First-principles data

formula & case & theory & remark & normal stress along the film's 5.19 Å in-plane cell edge for bulk material under identical strain (compression negative) [GPa] & in-plane stress σ orthogonal to the 5.19 Å cell vector (bulk reference at the same strain, + tensile, − compressive) [GPa] & magnitude of the in-plane shear stress along the 5.19 Å cell edge in the bulk crystal at the same strain [GPa] \\
\hline
a free-standing (010) film of 6 cation layers cut from polar orthorhombic (Pca21) HfO2 & polar axis c, at +3% biaxial strain, bare & r²SCAN+rVV10 & not checked against measurements & 11.66 & 9.88 & 0.00 \\